{"formula": "Y8SnBi3Te4", "sg": "R-3m, rhombohedral", "xc": "r2SCAN+rVV10", "real permittivity ε′ at 633 nm": 8.4, "optical dielectric constant (imaginary part, 633 nm)": 8.1}